At the r2SCAN level, CaSc$_{17}$B$_{36}$(10-14) (space group R-3m) shows a surface energy σ of 3.0 J/m2.

At the r2SCAN+rVV10 level, ErFeRu(110) (space group Imma) shows a surface energy σ of 2.3 J/m2.

According to r2SCAN, TaRhGe(101) (space group Pnma) has a surface energy σ of 2.4 J/m2.

At the r2SCAN level, the (001) surface of HfTiAs (space group Pnma) shows a surface energy σ of 1.9 J/m2.